Calculated properties

Compound, Symmetry, Case, Theory, Unit-cell parameter a [Å], c [Å], ⟨d⟩ from the doped site to its 4 NNs [Å], Change in average atomic volume [%]
Ga3N2As, P3m1, "Si substituting for N (site 1 of 2), 1 in 8", r2SCAN, 3.482, 8.853, 2.278, 4.868